When the removal of one surface atom as Cu(g) on Cl-covered Cu(111) at a coverage of 1.5 Cl atoms/nm², starting from the clean surface (surface area of 0.66 nm² per cell) is calculated with r2SCAN+rVV10 (remark: not checked against measurements; an upper bound), the removal energy (at the easiest site found, with any ligands taken from the surface) is 4.85 eV.
When a H–N defect pair (H_i–N_i) in monoclinic hafnium dioxide (charge -1, spin 1/2, about C1 symmetry, nucleus: Hf with 7 O at 2.05 to 2.33 Å and 1 N at 2.28 Å, 2.28 Å from the atom with the most spin) is calculated with DFT-HSE06 (remark: this charge is never the stable one; the isotropic part lacks core polarization), the isotropic ¹⁷⁷Hf hyperfine coupling a is -19.2 MHz and the axial ¹⁷⁷Hf hyperfine coupling b (A∥ = a + 2b) is 2.06 MHz.
When B on Si's site next to interstitial H in Si2N2O [Cmc21] (charge -1, spin 1/2, about C1 symmetry) is calculated with DD-PBE0 on HSE06 geometries (remark: this charge is never the stable one), the net spin on all the B atoms is 0.00 electrons, the net spin on all the H atoms is 0.86 electrons, the net spin on all the N atoms is 0.08 electrons, the net spin on all the O atoms is 0.06 electrons and the net spin on all the Si atoms is 0.00 electrons.
When the reaction C2H6* → 2 CH3* on N-terminated ε-TaN(10-11) is calculated with harmonic transition-state theory on rev-vdW-DF2 (remark: this method missed its lab check on barriers), the log10 of the forward rate constant in s⁻¹ (200 °C) is -5.0, the log10 of the forward rate constant in s⁻¹ (300 °C) is -1.9, the log10 of the forward rate constant in s⁻¹ (400 °C) is 0.2, the log10 of the backward rate constant in s⁻¹ (300 °C, per site at unit coverages) is -10.1 and the log10 of the reaction probability per collision from the gas (300 °C) is -12.5.
When an O atom (bonded to 3 In; to 4 In without the defect; 1.43 Å from the defect) at interstitial H (charge +1; as a hydroxyl; nearest metals In at 2.5 Å, In at 2.6 Å, In at 2.8 Å, In at 2.9 Å and In at 2.9 Å) in amorphous 10:1:1 indium-gallium-zinc oxide is calculated with DFT-r2SCAN (remark: not checked against measurements; a learned potential made the glass; the structure isn't a minimum in HSE06; includes a lasting rearrangement of the glass; without the cell's charged background, about 0.2 eV higher per unit of positive charge; with the core hole its sign may differ), the initial-state O 1s binding-energy shift (relative to its element's mean in the defect-free film) is -0.22 eV and the initial-state O 1s binding-energy shift (relative to the same atom without the defect) is -0.15 eV.
When interstitial Ge in zinc-blende SiGe [F-43m] (an ordered alloy, charge +1, spin 1/2, about Cs symmetry, nucleus: Si with 4 Ge at 2.40 to 2.51 Å and 1 Si at 2.44 Å, 2.44 Å from the atom with the most spin, mean of 2 alike) is calculated with DFT-HSE06 (remark: this charge is never the stable one; the isotropic part lacks core polarization), the principal ²⁹Si hyperfine value (smallest in size) is -41.3 MHz, the principal ²⁹Si hyperfine value (middle in size) is -42.2 MHz and the principal ²⁹Si hyperfine value (largest in size) is -48.1 MHz.
When an isolated Ru adatom on a pseudomorphic Mo monolayer on Ta(110) is calculated with r2SCAN+rVV10 (remark: not checked against measurements; the added element's arrangement is assumed), the hopping diffusion barrier in the easiest direction is 0.779 eV and the barrier for exchange with a surface atom is 1.134 eV.
When substitutional W at the Zr site 4.3 Å below the Si-terminated ZrSi2(021) surface (axes c < a < b) is calculated with rev-vdW-DF2 (remark: this method missed its lab check on pure metals), the substitution energy (W taken from solid W, Zr returned to solid Zr) is 2.33 eV and the segregation energy (from the like site 4.6 Å deep, negative if this site is favored) is -0.06 eV.
When ZrSi2-type hafnium digermanide (r2SCAN-optimized geometry with lattice parameters c < a < b) is calculated with DFT-r2SCAN, the product ρλ of resistivity and mean free path (constant mean free path, along a) is 19.0 ×10⁻¹⁶ Ω m², the product ρλ of resistivity and mean free path (constant mean free path, along b) is 45.5 ×10⁻¹⁶ Ω m², the product ρλ of resistivity and mean free path (constant mean free path, along c) is 16.5 ×10⁻¹⁶ Ω m² and the product ρλ of resistivity and mean free path (constant mean free path, from the conductivity's mean over directions) is 22.2 ×10⁻¹⁶ Ω m².
When a W substitutional on Al (W_Al) in aluminum nitride (defects of charge +3 at 1×10²⁰ cm⁻³, no scattering by free electrons or holes, mean over crystal directions) is calculated with PBEsol (partly with r2SCAN force constants) + T-matrix and Boltzmann transport (remark: the same calculation in r2SCAN missed its lab check on dopants that give free carriers; the defect's scattering is probably a little low), the lattice thermal conductivity at 300 K (with only the defect's force-constant change) is 181 W/(m K).
When monoclinic HfO2 (P21/c) alloyed with Te at 6.25% of the metal sites (zero stress, one Hf30Te2O64 special quasirandom structure (SQS)) is calculated with DFT-r2SCAN (remark: not checked against measurements), the energy relative to the polar Pca21 phase is -63.1 meV per formula unit.
We ran DFT-HSE06 on a Sb–N defect pair (Sb_Si–N_i) in silicon (charge +1, spin 1/2, about Cs symmetry, nucleus: Si with 3 Si at 2.34 to 2.36 Å and 1 Sb at 2.66 Å, 5.89 Å from the atom with the most spin) (remark: sensitive to the k-mesh) and found that its net spin on the atom (in its Voronoi cell) is 0.107 electrons, its net s spin on the atom (in its PAW sphere) is 0.009 electrons and its net p spin on the atom (in its PAW sphere) is 0.040 electrons.